r²SCAN-D4//ωB97X-D3(BJ) run on intermediate in the gas-phase exchange of ligands between Ti(CH3)3I and Al(CH3)3 to give Ti(CH3)4 and Al(CH3)2I, S = 0, old bonds retained and new bonds formed, not on the reaction path (remark: not checked against measurements) finished: relative enthalpy at 298 K (vs. separated reactants) = -18.3 kJ/mol
r2SCAN meta-GGA run on amorphous mixed oxide of indium, gallium and zinc in the atomic proportions 3:2:1, O atom (bonded to 2 In and 1 Ga; 3.20 Å from the defect) at an O vacancy (charge +2; the missing O was bonded to 4 In; nearest metals In at 2.3 Å, In at 2.4 Å, In at 2.6 Å, In at 2.7 Å and Ga at 3.3 Å) (remark: not checked against measurements; a learned potential made the glass; the structure isn't a minimum in HSE06; without the cell's charged background, about 0.2 eV higher per unit of positive charge; with the core hole its sign may differ) finished: initial-state contribution to the O 1s binding energy shift from the average over O atoms in the defect-free film = 0.12 eV, defect-induced initial-state shift in the O 1s binding energy of the same atom = 0.00 eV
r²SCAN ΔSCF on r²SCAN+rVV10 geometries run on bare Cu(111), C atom (in CH3; bonded to 3 H, and to Cu of the surface) of the adsorbed product of the step AlMe* → Al* + Me* (earlier: AlMe3 monomer dissociates at its bond to Me, then the fragment gives Me to the face), coverage 1.14 per nm² (remark: its lab check passed, but had no case like this; the product may have lower forms) finished: C 1s BE (vs. E_F, one-point calibration to experiment) = 282.53 eV
transition-state theory on RPBE with r²SCAN+rVV10's prefactor run on Mn_1 on Au(100) (remark: the same calculation in r2SCAN+rVV10 missed its lab check on barriers; the prefactor is assumed, and may be tenfold off; only a scale, as the barrier is under 3 kT) finished: rate constant k_ex(100 °C) per path for exchange with a surface atom = 2.7e+11 s⁻¹, rate constant k_ex(250 °C) per path for exchange with a surface atom = 5.9e+11 s⁻¹, rate constant k_ex(400 °C) per path for exchange with a surface atom = 9.2e+11 s⁻¹